Simulation summary

formula & space group & system & theory & remark & result \\
\hline
TaNb7N8 & Pmm2 & +1.5% uniaxial strain along [010] & r2SCAN & - & V/N 10.8 Å³ per atom \\
cubic Zn$_{4}$OsN$_{4}$ & No. 215 & - & PET-OMat-S (machine-learned potential) & - & lowest optical phonon frequency at Γ (imaginary shown as negative) -78.03 cm⁻¹ \\
tetragonal Ba$_{4}$Ca$_{3}$Mg$_{13}$Ni$_{4}$ & No. 83 & - & PBE & - & V/N 28.4 Å³ per atom \\
tetragonal NiAg$_{2}$Cu$_{4}$ & No. 107 & (001)-plane biaxial strain: -3% & PBEsol & doubtful & out-of-plane strain ε$_{⊥}$ for the (001) orientation 5.814 % \\
La5Pb3Cl & P63/mcm & - & r2SCAN & - & V/N 31.9 Å³ per atom \\
W2Co2CuAl3 & Pmmm & +0.75% biaxial strain in the (100) plane & PBE & - & mean density of states in a window of roughly ±0.2 eV centred on E$_{F}$ 0.802 states/eV per atom; strain-induced change in total energy 0.629 meV per atom; average in-plane stress (σ$_{xx}$ + σ$_{yy}$)/2 (tensile > 0) 0.993 GPa \\
rhombohedral Co$_{3}$PtSi$_{4}$ & No. 146 & - & PBEsol & - & lattice constant a 6.363 Å; lattice constant c 7.904 Å; crystal density 8.703 g/cc; avg. NN distance r$_{NN}$ 2.350 Å; shortest Co–neighbor distance in the first coordination shell 2.338 Å; first-shell Co bond distance (max.) 2.806 Å \\
rhombohedral Ca$_{4}$PdO$_{6}$ & No. 167 & - & MACE-MPA-0 (machine-learned potential) & - & formation energy per atom -2.44 eV per atom \\